DFT results

N substituting for O near the a-Al2O3/a-InGa3Zn2O8 interface (layer: amorphous InGa3Zn2O8, distance from interface 1: 6.3 Å, bonded atoms: 1 Ga + 2 In + 1 Zn) was studied in HSE (remark: one site in one model; a metastable level; the glass itself may hold the carrier; this method missed its lab check; includes rebonding), where its vertical level above valence band of amorphous InGa3Zn2O8 (charge 0 to -1) equals 3.47 eV, its relaxation energy after the vertical transition (charge 0 to -1) equals 1.48 eV, its vertical level above valence band of amorphous InGa3Zn2O8 (charge -1 to 0) equals 0.75 eV, its relaxation energy after the vertical transition (charge -1 to 0) equals 1.24 eV and its mass-weighted displacement ΔQ between the charge states (0/-1) equals 7.9 amu^½ Å.